Li3MgNbO5 [Cm] was studied in r2SCAN+U, where its crystal density equals 3.90 g/cm3.
Within GGA-PBE, TlBr [P63/mmc, #194] is found to have a crystal density of 4.96 g/cm3, an energy above the convex hull of competing phases of 31 meV per atom and an atomization energy per atom of 2.54 eV atom⁻¹. In experiments on TlBr (CsCl type, Pm-3m), the density is 7.45 g/cm³. In experiments on TlBr (Pm-3m), the cohesive energy is 2.4 eV per atom.
cubic perovskite VRbF3 was studied in r²SCAN, where its crystal density equals 4.40 g/cm3, its energy above the convex hull of competing phases equals -23 meV per atom and its atomization energy per atom equals 4.71 eV atom⁻¹.
K2LiCuTe2 [P-6m2] was studied in r2SCAN+rVV10, where its crystal density equals 3.86 g/cm3, its energy above the convex hull of competing phases equals 41 meV per atom and its atomization energy per atom equals 3.03 eV atom⁻¹.
Bi2SrTe4 [R-3m, #166] was studied in r2SCAN+rVV10, where its crystal density equals 6.74 g/cm3, its energy above the convex hull of competing phases equals 38 meV per atom and its atomization energy per atom equals 3.17 eV atom⁻¹.
CdNa2O2 [Pna21, #33] was studied in r²SCAN, where its crystal density equals 4.46 g/cm3 and its atomization energy per atom equals 3.11 eV atom⁻¹.
Within r²SCAN, Cu4PbCs2S4 [C2/m, #12] is found to have a crystal density of 5.62 g/cm3, an energy above the convex hull of competing phases of 48 meV per atom and an atomization energy per atom of 3.53 eV atom⁻¹.
Ta6NiGe [Pm-3] (no spin) was studied in r²SCAN, where its crystal density equals 15.14 g/cm3, its atomization energy per atom equals 7.12 eV atom⁻¹ and its density of states at the Fermi level equals 1.50 per eV per atom.
Within r2SCAN+rVV10, SnBr2 [P21/m, #11] is found to have a crystal density of 4.50 g/cm3 and an atomization energy per atom of 2.93 eV atom⁻¹. Experimentally, SnBr2 (Pnma) has a density of 4.923 g/cm³ and a cohesive energy of 2.71 eV per atom (heats of formation).
Mn3CrS4 [Pm] was studied in r2SCAN+rVV10, where its crystal density equals 3.45 g/cm3, its energy above the convex hull of competing phases equals 93 meV per atom, its atomization energy per atom equals 4.27 eV atom⁻¹ and its density of states at the Fermi level equals 0.22 per eV per atom.
pyrite-type PbO2 was studied in GGA-PBE, where its crystal density equals 9.80 g/cm3, its energy above the convex hull of competing phases equals 47 meV per atom, its atomization energy per atom equals 3.81 eV atom⁻¹ and its density of states at the Fermi level equals 0.08 per eV per atom. In experiments on PbO2 (P42/mnm), the cohesive energy is 3.34 eV per atom (heats of formation). In experiments on PbO2 (plattnerite, rutile type, P42/mnm), the density is 9.56 g/cm³.
Mn3AsSe2 [Immm, #71] was studied in r²SCAN, where its crystal density equals 5.72 g/cm3, its energy above the convex hull of competing phases equals 105 meV per atom, its atomization energy per atom equals 3.61 eV atom⁻¹ and its density of states at the Fermi level equals 0.26 per eV per atom.
Within r2SCAN+rVV10, V5F12 [P-1] is found to have a crystal density of 3.86 g/cm3, an atomization energy per atom of 5.24 eV atom⁻¹ and a density of states at the Fermi level of 0.469 per eV per atom.
Within r2SCANh, Ni3MgLi4O8 [R-3m, #166] is found to have a crystal density of 4.48 g/cm3.
Within GGA-PBE, AgEuAs [P63/mmc, #194] is found to have a crystal density of 7.75 g/cm3, an energy above the convex hull of competing phases of 21 meV per atom, an atomization energy per atom of 3.27 eV atom⁻¹ and a density of states at the Fermi level of 0.23 per eV per atom. Experimentally, it has a density of 7.76 g/cm³ (Ni2In type, single crystal, X-ray density, X-ray diffraction).
Within r²SCAN, Pb4LiCs3 [Cmcm, #63] is found to have a crystal density of 5.94 g/cm3, an energy above the convex hull of competing phases of -19 meV per atom and an atomization energy per atom of 2.27 eV atom⁻¹.
Se3Br2 [C2/m, #12] was studied in r2SCAN+D4, where its crystal density equals 3.67 g/cm3 and its energy above the convex hull of competing phases equals 106 meV per atom.
Within r²SCAN, IrAsTe [Pca21] is found to have a crystal density of 10.96 g/cm3, an energy above the convex hull of competing phases of -51 meV per atom and an atomization energy per atom of 4.59 eV atom⁻¹. In the lab, IrAsTe (pyrite-type derivative) shows a density of 11.19 g/cm³ (298 K, X-ray density).
NiCl2 [Pnnm, #58] was studied in r2SCAN+U, where its crystal density equals 3.70 g/cm3 and its energy above the convex hull of competing phases equals 69 meV per atom. As measured, NiCl2 (R-3m) has a density of 3.55 g/cm³.
Within r2SCAN+rVV10, LaScOSe2 [Pnma] is found to have a crystal density of 5.69 g/cm3, an energy above the convex hull of competing phases of 45 meV per atom and an atomization energy per atom of 6.12 eV atom⁻¹.
Within r2SCAN+rVV10, BeBiCl5 [P21/c, #14] is found to have a crystal density of 3.73 g/cm3, an energy above the convex hull of competing phases of 35 meV per atom and an atomization energy per atom of 3.25 eV atom⁻¹.
Mo2WTe6 [Cm, #8] was studied in r2SCAN+rVV10, where its crystal density equals 8.11 g/cm3, its energy above the convex hull of competing phases equals 13 meV per atom and its atomization energy per atom equals 4.13 eV atom⁻¹.
WMgO4 [F-43m, #216] was studied in r²SCAN, where its crystal density equals 2.88 g/cm3, its energy above the convex hull of competing phases equals 104 meV per atom and its atomization energy per atom equals 6.06 eV atom⁻¹. When WMgO4 (P2/c) is measured, the density is 6.89 g/cm³.
Tl2SiAs2 [Ibam] was studied in r2SCAN+rVV10, where its crystal density equals 7.25 g/cm3, its energy above the convex hull of competing phases equals 55 meV per atom, its atomization energy per atom equals 3.14 eV atom⁻¹ and its density of states at the Fermi level equals 0.16 per eV per atom.
MnCrF6 [I4/mmm] was studied in r²SCAN, where its crystal density equals 3.29 g/cm3, its energy above the convex hull of competing phases equals 58 meV per atom and its atomization energy per atom equals 4.41 eV atom⁻¹.
Be4Ir4ReSi [R3m, #160] was studied in r²SCAN, where its crystal density equals 14.93 g/cm3, its atomization energy per atom equals 6.09 eV atom⁻¹ and its density of states at the Fermi level equals 0.52 per eV per atom.
perovskite CoPrO3 [Pnma, #62] was studied in GGA-PBE, where its crystal density equals 7.33 g/cm3 and its energy above the convex hull of competing phases equals 6 meV per atom. Experiment gives it a density of 7.575 g/cm³ (perovskite, from unit-cell volume).
Within r2SCAN+rVV10, As2O [Pmmn, #59] is found to have a crystal density of 4.39 g/cm3, an energy above the convex hull of competing phases of 301 meV per atom, an atomization energy per atom of 3.41 eV atom⁻¹ and a density of states at the Fermi level of 0.07 per eV per atom.
MnP-type FeP [Pnma] was studied in GGA-PBE, where its crystal density equals 6.35 g/cm3, its energy above the convex hull of competing phases equals -106 meV per atom, its atomization energy per atom equals 4.83 eV atom⁻¹ and its density of states at the Fermi level equals 0.20 per eV per atom. Experiment gives it a density of 6.24 g/cm³ (X-ray).
Al3InMn4 [P4/mmm, #123] was studied in r²SCAN, where its crystal density equals 5.77 g/cm3, its energy above the convex hull of competing phases equals 24 meV per atom, its atomization energy per atom equals 3.49 eV atom⁻¹ and its density of states at the Fermi level equals 0.35 per eV per atom.
Within r²SCAN, CuMn2Cr2O8 [Imm2] is found to have a crystal density of 4.87 g/cm3, an energy above the convex hull of competing phases of 42 meV per atom and an atomization energy per atom of 5.02 eV atom⁻¹.
Within r²SCAN, Mg2CdBi2 [Pbcn] is found to have a crystal density of 6.59 g/cm3, an energy above the convex hull of competing phases of 59 meV per atom, an atomization energy per atom of 1.97 eV atom⁻¹ and a density of states at the Fermi level of 0.02 per eV per atom.